DFT results

Formula	Space group	Theory	Strongest IR peak position [cm^-1]	Intensity of the strongest IR band [km/mol]	Total IR intensity [km/mol]	Maximum polar-mode LO frequency ω_LO [cm^-1]
BiO2	Pmc21	r2SCAN	246	830	2461	648
Sc2GeO5	C2/c	r2SCAN	597	1262	7288	870
MgO4PdZn	Imma	r2SCAN	526	1256	3588	687
As6O24SrZr4	R-3	r2SCAN	796	8768	34533	1024
cubic HfO2	Fm-3m	r2SCAN	238	3261	3261	634
AsCsF4O	P21/c	r2SCAN	611	257	1608	733
Ag2O6PV	C2/m	r2SCAN	973	2035	8735	1080
AlGa7P8	F-43m	r2SCAN	357	3313	5427	448
Ni4O9Ta2	P-3c1	r2SCAN+U and HSE06	615	2070	12521	786
Be4CdTe5	I-4m2	r2SCAN+rVV10 and r2SCAN	438	2057	3379	504
Cs3BS3	P21/c	r2SCAN+rVV10 and r2SCAN	798	618	2051	824
Lu2O4Sr	Cmcm	r2SCAN	246	1760	5294	626
NiO3Sr	P63mc	r2SCAN+U	498	1495	2673	686
LiNa3O5W	P-1	r2SCAN	599	915	5954	839
Ba2Nb2O10Te	Pbca	r2SCAN	484	1567	13930	886
Cl6PbRb2	Fm-3m	r2SCAN+rVV10 and r2SCAN	274	440	825	292